## wurtzite aluminium nitride (P6_3mc, #186), Sb at the N position, charge +3, spin 3/2, about C3v symmetry, nucleus: Al with 4 N at 1.87 to 1.98 Å, 1 Sb at 2.54 Å and 3 Al at 2.55 Å, 2.54 Å from the atom with the most spin
r2SCAN on HSE06 geometries results
remark: the ground state is unsure; the isotropic part lacks core polarization
isotropic component of the aluminum-27 hyperfine interaction: -12.7 MHz
axial part b of the aluminum-27 hyperfine interaction (A∥ = A_iso + 2b): 1.01 MHz